crystal, space group, case, theory, remark, result
ZrSnPtSe3Te3, Cm, "+2.4% biaxial strain in the (100) plane, other dimensions held", r2SCAN+D3(BJ), -, density of states N(E) averaged over approximately E_F ± 0.4 eV 0.185 states/eV per atom; ΔE vs. the undeformed cell 12.30 meV per atom; mean in-plane stress σ_∥ (positive = tensile) 2.950 GPa
V2Ta2NiCo6, P3m1, "(0001) plane strained biaxially by -4.5%, remaining dimensions unchanged", HSEsol, -, density of states N(E) averaged over approximately E_F ± 0.4 eV 0.364 states/eV per atom
Ir7CoRu4, C2, -, HSEsol, "doubtful: a missing or small moment may come from starting with too little spin, or none", density of states N(E) averaged over approximately E_F ± 0.4 eV 0.702 states/eV per atom
TaHf7N4, P3m1, -, HSE, -, density of states N(E) averaged over approximately E_F ± 0.4 eV 0.422 states/eV per atom
In4HgPd, Imma, -, r²SCAN, -, density of states N(E) averaged over approximately E_F ± 0.4 eV 0.339 states/eV per atom; energy difference ΔE with respect to the P4/mmm ordered configuration 1.826 meV per atom
CuCdSn4O6, Pm, -, GGA-PBEsol, -, density of states N(E) averaged over approximately E_F ± 0.4 eV 0.158 states/eV per atom; spin polarization around the Fermi energy 2.54 %; largest single-site spin moment (m_max) 0.093 Bohr magnetons
Mo3Si4C7, R3m, at 10 gigapascals, GGA-PBEsol, "doubtful: the average over energy may be far from the value at the Fermi level itself, and can even change the other way", density of states N(E) averaged over approximately E_F ± 0.4 eV 0.350 states/eV per atom
Cu15Ir, P-6m2, -, GGA-PBEsol, -, density of states N(E) averaged over approximately E_F ± 0.4 eV 0.431 states/eV per atom; Voigt–Reuss–Hill shear modulus 55.51 GPa; Hill Young's modulus E_H 150.8 GPa; C11 255.5 GPa; C12 162.1 GPa; C13 116.1 GPa
Mo3TaSSe7, Pm, -, GFN1-xTB (tight binding), -, density of states N(E) averaged over approximately E_F ± 0.4 eV 0.424 states/eV per atom
WSi2, Pnma, "(001) plane strained biaxially by +1.6%, remaining dimensions unchanged", r2SCAN+rVV10, -, density of states N(E) averaged over approximately E_F ± 0.4 eV 0.094 states/eV per atom
La4SbS7, P-4m2, -, HSE, -, density of states N(E) averaged over approximately E_F ± 0.4 eV 0.180 states/eV per atom
Nb2MnS4Se2, P3m1, ferromagnetic (0001) planes stacked antiferromagnetically, r2SCAN+rVV10, -, density of states N(E) averaged over approximately E_F ± 0.4 eV 0.395 states/eV per atom; largest single-site spin moment (m_max) 3.396 Bohr magnetons